Simulation summary

- Sc5Sb4S in I4/mmm: PET-OMat-S (machine-learned potential) lowest optical phonon at the zone centre (negative if imaginary) 40.42 cm⁻¹